First-principles data

Within transition-state theory on optB88-vdW//r2SCAN+rVV10, dimethylbis(methylcyclopentadienyl)hafnium adsorbed on a full inhibitor layer of acetylacetone (enol) (bound by Hacac → C5H7O2* + ½ H2; 2.7 per nm²) on clean tungsten (110) surface (1.48 nm² cell, gas at 10 Pa) (remark: not checked against measurements; with estimated vibrations) is found to have a log10 of the equilibrium fractional coverage by the intact molecule at 250 °C, ignoring reactions of -7.2.
The reaction O-H* + MoCl5 → O-MoCl4* + HCl at a full inhibitor layer of (dimethylamino)trimethylsilane (bound by SiMe3(NMe2) + H* → SiC3H9* + C2H7N; 3.4 per nm²), less one molecule per cell, on Si(100)-(2×1), with one OH and one H on each dimer, and every OH on the same side of the row (1.18 nm² cell, gas at 10 Pa) was studied in transition-state theory on optB88-vdW//r2SCAN+rVV10 (remark: not checked against measurements; with estimated vibrations), where its Ea,des of the gaseous product at 400 °C (Arrhenius) equals 0.22 eV and its log10 of the desorption rate constant of the gaseous product in s⁻¹ at 400 °C equals 12.8.
Bis(ethylcyclopentadienyl)ruthenium adsorbed on a full inhibitor layer of 1,3-diisopropylimidazol-2-ylidene (bound by IiPr → C9H15N2* + ½ H2; 1.9 per nm²) on clean ruthenium (0001) surface (1.57 nm² cell) was studied in r2SCAN+rVV10, where its shortest distance from the molecule's H to an inhibitor's C equals 2.64 angstrom, its z-position of the precursor Ru relative to the top heavy atom of the undisturbed layer equals 3.1 angstrom and its sum of the Bader net atomic charges over the adsorbed molecule equals -0.01 e.
The reaction [C4H9S]* + ZnEt2 → Et* + [C4H9S]ZnEt (ZnEt2 = diethylzinc) at a full inhibitor layer of butanethiol (bound by BuSH → C4H9S* + ½ H2; 5.6 per nm²) on bare TiN(100) (1.78 nm² cell, gas at 10 Pa) was studied in transition-state theory on optB88-vdW//r2SCAN+rVV10 (remark: not checked against measurements; from a constrained structure, not a true saddle; the products lie above the transition state; the reference layer relaxed to a lower form; the top may be a constrained point on the way into the layer; with estimated vibrations), where its log10 of the reaction probability at 250 °C equals -21.0.
Within transition-state theory on rev-vdW-DF2//r2SCAN+rVV10, the reaction MoO2Cl2 → MoOCl2* + O* at a full inhibitor layer of (dimethylamino)dimethyl(octyl)silane (bound by SiMe2(nOct)(NMe2) → SiC12H28N* + ½ H2; 2.6 per nm²) on clean molybdenum (110) surface (1.54 nm² cell, gas at 10 Pa) (remark: not checked against measurements; from a constrained structure, not a true saddle; other bonds change too; the top may be a constrained point on the way into the layer; with estimated vibrations) is found to have a base-10 logarithm of the reverse rate coefficient in s⁻¹ at 400 °C of -10.1.
Tricarbonyl(2,3-dimethylbutadiene)ruthenium adsorbed on β-Si3N4(0001) with 6.0 Si-H/nm² and 6.0 NH/nm² (1.50 nm² cell) was studied in optB88-vdW//r2SCAN+rVV10 (remark: not checked against measurements), where its adsorption energy for molecular (undissociated) adsorption, negative if favorable equals -0.76 eV.
Within optB88-vdW//r2SCAN+rVV10, MoO2Cl2 adsorbed on a full inhibitor layer of butylphosphonic acid (bound by BuPO3H2 → PC4H10O3* + ½ H2; 5.4 per nm²), less one molecule per cell, on clean cobalt (0001) surface (1.47 nm² cell) (remark: not checked against measurements; it binds more strongly between the inhibitors) is found to have an adsorption energy for molecular (undissociated) adsorption, negative if favorable of -0.91 eV.
Within HSE06-D3(BJ)//r2SCAN+rVV10, the reaction O-H* + Mo(MeCp)(CO)2(NO) → O-Mo(CO)2(NO)* + MeCpH (Mo(MeCp)(CO)2(NO) = dicarbonyl(methylcyclopentadienyl)(nitrosyl)molybdenum) at a full inhibitor layer of bis(dimethylamino)dimethylsilane (bound by SiMe2(NMe2)2 + H* → SiC4H12N* + C2H7N; 2.1 per nm²), less one molecule per cell, on a-SiO2 with an OH site density of 4.1 sites/nm² (1.45 nm² cell) (remark: not checked against measurements; one patch of a glass that a learned potential made; the reference layer relaxed to a lower form; the slab has a lower form) is found to have a final-state energy with products adsorbed, relative to reactants at infinite separation of 0.17 eV and a net reaction energy with reactants and products at infinite separation of 1.27 eV.
Within optB88-vdW//r2SCAN+rVV10, the reaction WOCl4 → WOCl3* + Cl* at a full inhibitor layer of aniline (bound by aniline + OH* → C6H6N* + H2O; 4.5 per nm²), less one molecule per cell, on amorphous Al2O3 with 7.2 OH per nm² (1.11 nm² cell) (remark: not checked against measurements; one patch of a glass that a learned potential made; the slab has a lower form) is found to have a final-state energy with products adsorbed, relative to reactants at infinite separation of 0.94 eV.
Within transition-state theory on ωB97M-V//r2SCAN+rVV10, tricarbonyl(2,3-dimethylbutadiene)ruthenium adsorbed on HfO2(-111) (monoclinic, hydroxylated, terminal OH 2.3/nm², bridging OH 2.3/nm²) (1.31 nm² cell) (remark: not checked against measurements) is found to have an Arrhenius activation energy of molecular desorption at 250 °C of 0.99 eV, a log10 of the rate coefficient for molecular desorption in s⁻¹ at 150 °C of 7.0, a log10 of the rate coefficient for molecular desorption in s⁻¹ at 250 °C of 9.3, a log10 of the rate coefficient for molecular desorption in s⁻¹ at 350 °C of 10.9 and a log10 of the rate coefficient for molecular desorption in s⁻¹ at 450 °C of 11.9.
Within optB88-vdW//r2SCAN+rVV10, the reaction O-H* + Ru(EtCp)(dmpd) → O-Ru(dmpd)* + EtCpH (Ru(EtCp)(dmpd) = (2,4-dimethylpentadienyl)(ethylcyclopentadienyl)ruthenium) on hydroxylated monoclinic ZrO2(-111) facet bearing 4.5 bridging OH groups per square nanometer (1.33 nm² cell) (remark: r2SCAN+rVV10 missed its lab check on barriers; crowded by its periodic images) is found to have an activation energy Ea referenced to the adsorbed state of 1.58 eV and an ETS − E(separated reactants) of 0.47 eV.
Within transition-state theory on rev-vdW-DF2//r2SCAN+rVV10, HfCl4 adsorbed on a full inhibitor layer of pyridine (bound by pyridine → C5H4N* + H*; 2.0 per nm²), less one molecule per cell, on amorphous MoO3 slab with a surface OH density of 4.1 per nm², modeling the native oxide on molybdenum (1.46 nm² cell, gas at 10 Pa) (remark: not checked against measurements; a better pose may have been missed; one patch of a glass that a learned potential made; with estimated vibrations) is found to have a log10 of the equilibrium fractional coverage by the intact molecule at 250 °C, ignoring reactions of -0.1.